First-principles data

According to r2SCAN, Sr₇Sn₃O₂ (Cmmm) has a calculated band gap of 0.0 eV.
According to HSE06, FeOCl-type titanium nitride bromide has a calculated band gap of 1.6 eV.
At the r2SCAN+rVV10 level, NaLaSnTe₃ (Imm2) shows a calculated band gap of 1.3 eV.
According to HSE06, Mg3HgSe4 (P-43m) has a calculated band gap of 2.3 eV.
At the HSE06 level, KMoOCl2F3 (P-1) shows a calculated band gap of 3.1 eV.
At the DD-RSH-CAM with spin-orbit coupling level, orthorhombic calcium metagermanate perovskite shows a calculated band gap of 5.1 eV.
According to HSE06, CsRbHfWO₃(BO₃)₂ (Pna2₁) has a calculated band gap of 3.9 eV.
According to G0W0@HSE06 with spin-orbit coupling, Li₅SbO₅ (C2/m) (start: HSE06) has a calculated band gap of 6.5 eV.
At the r2SCAN level, Ca4C (Pm-3m) shows a calculated band gap of 0.0 eV.
According to r2SCANh, CsPbBi (C222₁) has a calculated band gap of 1.6 eV.
According to DD-r2SCANH with spin-orbit coupling, Ba(BrO3)2 (Pa-3) has a calculated band gap of 6.2 eV.
According to r2SCAN+rVV10, (HXe)(CN) (R3m) has a calculated band gap of 4.0 eV.
At the HSE06 level, ScAlN2 (R-3m) shows a calculated band gap of 1.9 eV.
At the HSE06 level, GaAlGe2Si4Te2 (R3m) shows a calculated band gap of 1.2 eV.
At the HSE06 level, SrCdInSbO₆ (R3) shows a calculated band gap of 3.1 eV.
At the G0W0 with spin-orbit coupling level, HgGaSi₅As₃ (P1) shows a calculated band gap of 1.4 eV.
According to r2SCAN, sodium azide (I4/mcm) has a calculated band gap of 4.1 eV.
At the HSE06 level, TlAgZn₂As₂Se₄S₂ (I222) shows a calculated band gap of 1.9 eV.
According to HSE06, BaLaAlGeO₆ (F-43m) has a calculated band gap of 4.8 eV.
At the HSE06 level, chalcopyrite LiInTe2 (I-42d) shows a calculated band gap of 2.3 eV. Experimentally, it has a band gap of 1.46 eV (chalcopyrite).
According to HSE06, Mn₅Sc₂S₈ (I4/mmm) has a calculated band gap of 0.8 eV.
According to HSE06, K₂PtH₄ (P4/mmm) has a calculated band gap of 2.3 eV.
According to r2SCAN, LiSbSe₂ (Fd-3m) has a calculated band gap of 1.3 eV.
At the HSE06 level, RbHg₃Cd₃GeAs₃S₁₂ (R3) shows a calculated band gap of 2.6 eV.
According to HSE06, 2H-molybdenum diselenide (P6₃/mmc) has a calculated band gap of 1.4 eV. Experimentally, it has a band gap of 1.1 eV (layer-type).
According to r2SCAN+rVV10, In₄P₂Te₂Se (Imm2) has a calculated band gap of 0.8 eV.
According to HSE06, CsIn₅Te₈ (P2) has a calculated band gap of 1.2 eV.
At the r2SCAN level, ZnBe₇O₈ (P-42m) shows a calculated band gap of 6.0 eV.
At the r2SCAN level, Hf2TiO6 (I41/a) shows a calculated band gap of 3.7 eV.
According to r2SCAN, CsHgGaSe₃ (C2/c) has a calculated band gap of 1.5 eV.
At the HSE06 level, wurtzite-stannite copper cadmium germanium sulfide shows a calculated band gap of 1.7 eV. Experiment gives it a band gap of 2.05 eV (orthorhombic).
According to r2SCAN, Ga₆ON₅ (P3m1) has a calculated band gap of 0.3 eV.